Computed values

r2SCAN + Boltzmann transport with a constant mean free path run on tetragonal LaB2C2 (No. 127), crystal structure from r2SCAN (remark: this method missed its lab check) finished: ordinary Hall coefficient R_0 at 295 K in a weak field parallel to a (negative for electron-like carriers) = -3.02 ×10⁻¹⁰ m³/C, ordinary weak-field Hall coefficient at 295 K with the field along the c axis (negative for electron-like carriers) = -3.21 ×10⁻¹⁰ m³/C, ordinary Hall coefficient R_0 in the weak-field limit at 295 K, averaged over directions (negative for electron-like carriers) = -3.08 ×10⁻¹⁰ m³/C
HSE06 + Boltzmann transport with a constant mean free path run on NiAs-type PtBi (P63/mmc), r2SCAN structure (remark: the same calculation in r2SCAN missed its lab check) finished: ordinary Hall coefficient R_0 at 295 K in a weak field parallel to a (negative for electron-like carriers) = -1.22 ×10⁻¹⁰ m³/C, ordinary weak-field Hall coefficient at 295 K with the field along the c axis (negative for electron-like carriers) = -1.39 ×10⁻¹⁰ m³/C, ordinary Hall coefficient R_0 in the weak-field limit at 295 K, averaged over directions (negative for electron-like carriers) = -1.28 ×10⁻¹⁰ m³/C
r2SCAN + Boltzmann transport with a constant relaxation time run on tetragonal Hf-Pt compound Hf2Pt3 (No. 139), crystal structure from r2SCAN (remark: this method missed its lab check on Hall coefficients for a constant mean free path; the lattice has imaginary phonons at 295 K in one or more functionals; a component's sign depends on the scattering that is assumed) finished: ordinary Hall coefficient R_0 at 295 K in a weak field parallel to a (negative for electron-like carriers) = 0.606 ×10⁻¹⁰ m³/C, ordinary weak-field Hall coefficient at 295 K with the field along the c axis (negative for electron-like carriers) = 0.094 ×10⁻¹⁰ m³/C, ordinary Hall coefficient R_0 in the weak-field limit at 295 K, averaged over directions (negative for electron-like carriers) = 0.436 ×10⁻¹⁰ m³/C
PBEsol + Boltzmann transport with a constant relaxation time run on TaPt3 (Pmmn), r2SCAN structure, axes a < c < b (remark: the same calculation in r2SCAN missed its lab check on Hall coefficients for a constant mean free path; so anisotropic that a polycrystal's value can lie far from the mean) finished: ordinary Hall coefficient R_0 at 295 K in a weak field parallel to a (negative for electron-like carriers) = 7.71 ×10⁻¹⁰ m³/C, ordinary low-field Hall coefficient R_H for B ∥ b at 295 K (negative for electrons) = 4.17 ×10⁻¹⁰ m³/C, ordinary weak-field Hall coefficient at 295 K with the field along the c axis (negative for electron-like carriers) = 2.68 ×10⁻¹⁰ m³/C, ordinary Hall coefficient R_0 in the weak-field limit at 295 K, averaged over directions (negative for electron-like carriers) = 4.86 ×10⁻¹⁰ m³/C
HSE06 + Boltzmann transport with a constant relaxation time run on oP10-chromium tetraboride, relaxed using the r2SCAN functional, c the shortest axis and b the longest (remark: the same calculation in r2SCAN missed its lab check on Hall coefficients for a constant mean free path; so anisotropic that a polycrystal's value can lie far from the mean) finished: ordinary Hall coefficient R_0 at 295 K in a weak field parallel to a (negative for electron-like carriers) = -14.7 ×10⁻¹⁰ m³/C, ordinary low-field Hall coefficient R_H for B ∥ b at 295 K (negative for electrons) = -104 ×10⁻¹⁰ m³/C, ordinary weak-field Hall coefficient at 295 K with the field along the c axis (negative for electron-like carriers) = 20.0 ×10⁻¹⁰ m³/C, ordinary Hall coefficient R_0 in the weak-field limit at 295 K, averaged over directions (negative for electron-like carriers) = -33.0 ×10⁻¹⁰ m³/C
r2SCAN + Boltzmann transport with a constant relaxation time run on gamma''-Ni3Nb, crystal structure from r2SCAN (remark: this method missed its lab check on Hall coefficients for a constant mean free path) finished: ordinary Hall coefficient R_0 at 295 K in a weak field parallel to a (negative for electron-like carriers) = 0.921 ×10⁻¹⁰ m³/C, ordinary weak-field Hall coefficient at 295 K with the field along the c axis (negative for electron-like carriers) = 3.48 ×10⁻¹⁰ m³/C, ordinary Hall coefficient R_0 in the weak-field limit at 295 K, averaged over directions (negative for electron-like carriers) = 1.77 ×10⁻¹⁰ m³/C
PBEsol + Boltzmann transport with a constant relaxation time run on Sr4Bi3 (I-43d), r2SCAN structure (remark: the same calculation in r2SCAN missed its lab check on Hall coefficients for a constant mean free path; without dispersion, so weakly bound layers or chains may lie too far apart) finished: ordinary R_H at 295 K (low-field limit, negative if electron-like) = 40.7 ×10⁻¹⁰ m³/C
r2SCAN + spin-orbit coupling + Boltzmann transport with a constant relaxation time run on tetragonal platinum cadmium phosphide Pt5CdP (No. 123), crystal structure from r2SCAN (remark: the same calculation in r2SCAN missed its lab check on Hall coefficients for a constant mean free path; a component's sign depends on the scattering that is assumed) finished: ordinary Hall coefficient R_0 at 295 K in a weak field parallel to a (negative for electron-like carriers) = 3.99 ×10⁻¹⁰ m³/C, ordinary weak-field Hall coefficient at 295 K with the field along the c axis (negative for electron-like carriers) = -0.672 ×10⁻¹⁰ m³/C, ordinary Hall coefficient R_0 in the weak-field limit at 295 K, averaged over directions (negative for electron-like carriers) = 2.44 ×10⁻¹⁰ m³/C
r2SCAN + Boltzmann transport with a constant relaxation time run on CaPtCd (Pnma), r2SCAN structure, axes b < a < c (remark: this method missed its lab check on Hall coefficients for a constant mean free path) finished: ordinary Hall coefficient R_0 at 295 K in a weak field parallel to a (negative for electron-like carriers) = 0.920 ×10⁻¹⁰ m³/C, ordinary low-field Hall coefficient R_H for B ∥ b at 295 K (negative for electrons) = -1.70 ×10⁻¹⁰ m³/C, ordinary weak-field Hall coefficient at 295 K with the field along the c axis (negative for electron-like carriers) = -0.269 ×10⁻¹⁰ m³/C, ordinary Hall coefficient R_0 in the weak-field limit at 295 K, averaged over directions (negative for electron-like carriers) = -0.350 ×10⁻¹⁰ m³/C
PBEsol + Boltzmann transport with a constant relaxation time run on HfNi4As2 (P42/mnm), r2SCAN structure (remark: the same calculation in r2SCAN missed its lab check on Hall coefficients for a constant mean free path) finished: ordinary Hall coefficient R_0 at 295 K in a weak field parallel to a (negative for electron-like carriers) = 1.34 ×10⁻¹⁰ m³/C, ordinary weak-field Hall coefficient at 295 K with the field along the c axis (negative for electron-like carriers) = 2.63 ×10⁻¹⁰ m³/C, ordinary Hall coefficient R_0 in the weak-field limit at 295 K, averaged over directions (negative for electron-like carriers) = 1.77 ×10⁻¹⁰ m³/C
r2SCAN + Boltzmann transport with electron-phonon scattering run on C15 Mo2Zr (No. 227) (remark: this method missed its lab check on Hall coefficients for a constant mean free path) finished: ordinary R_H at 295 K (low-field limit, negative if electron-like) = 1.31 ×10⁻¹⁰ m³/C, lattice-scattering-limited Hall mobility at 295 K = 10 cm² V⁻¹ s⁻¹
r2SCAN + Boltzmann transport with a constant relaxation time run on NaSn5 (P-421m), r2SCAN structure (remark: this method missed its lab check on Hall coefficients for a constant mean free path; so anisotropic that a polycrystal's value can lie far from the mean) finished: ordinary Hall coefficient R_0 at 295 K in a weak field parallel to a (negative for electron-like carriers) = -7.65 ×10⁻¹⁰ m³/C, ordinary weak-field Hall coefficient at 295 K with the field along the c axis (negative for electron-like carriers) = -0.208 ×10⁻¹⁰ m³/C, ordinary Hall coefficient R_0 in the weak-field limit at 295 K, averaged over directions (negative for electron-like carriers) = -5.17 ×10⁻¹⁰ m³/C
PBEsol + Boltzmann transport with a constant mean free path run on BaIn2 (Imma), r2SCAN structure, axes a < b < c (remark: the same calculation in r2SCAN missed its lab check) finished: ordinary Hall coefficient R_0 at 295 K in a weak field parallel to a (negative for electron-like carriers) = 3.61 ×10⁻¹⁰ m³/C, ordinary low-field Hall coefficient R_H for B ∥ b at 295 K (negative for electrons) = 8.17 ×10⁻¹⁰ m³/C, ordinary weak-field Hall coefficient at 295 K with the field along the c axis (negative for electron-like carriers) = 2.96 ×10⁻¹⁰ m³/C, ordinary Hall coefficient R_0 in the weak-field limit at 295 K, averaged over directions (negative for electron-like carriers) = 4.91 ×10⁻¹⁰ m³/C
r2SCAN + Boltzmann transport with a constant mean free path run on D0a Ni3Ta, r²SCAN meta-GGA geometry, axes labelled b, c, a from longest to shortest (remark: this method missed its lab check; so anisotropic that a polycrystal's value can lie far from the mean) finished: ordinary Hall coefficient R_0 at 295 K in a weak field parallel to a (negative for electron-like carriers) = 2.89 ×10⁻¹⁰ m³/C, ordinary low-field Hall coefficient R_H for B ∥ b at 295 K (negative for electrons) = 0.553 ×10⁻¹⁰ m³/C, ordinary weak-field Hall coefficient at 295 K with the field along the c axis (negative for electron-like carriers) = -0.033 ×10⁻¹⁰ m³/C, ordinary Hall coefficient R_0 in the weak-field limit at 295 K, averaged over directions (negative for electron-like carriers) = 1.14 ×10⁻¹⁰ m³/C
r2SCAN + Boltzmann transport with a constant relaxation time run on hexagonal La-Mg-Cu compound LaMgCu2 (No. 194), crystal structure from r2SCAN (remark: this method missed its lab check on Hall coefficients for a constant mean free path; so anisotropic that a polycrystal's value can lie far from the mean) finished: ordinary Hall coefficient R_0 at 295 K in a weak field parallel to a (negative for electron-like carriers) = 2.05 ×10⁻¹⁰ m³/C, ordinary weak-field Hall coefficient at 295 K with the field along the c axis (negative for electron-like carriers) = 1.44 ×10⁻¹⁰ m³/C, ordinary Hall coefficient R_0 in the weak-field limit at 295 K, averaged over directions (negative for electron-like carriers) = 1.85 ×10⁻¹⁰ m³/C
PBEsol + Boltzmann transport with electron-phonon scattering run on L21 SnNi2Mg (remark: the same calculation in r2SCAN missed its lab check on Hall coefficients for a constant mean free path) finished: ordinary R_H at 295 K (low-field limit, negative if electron-like) = 0.424 ×10⁻¹⁰ m³/C, lattice-scattering-limited Hall mobility at 295 K = 5.2 cm² V⁻¹ s⁻¹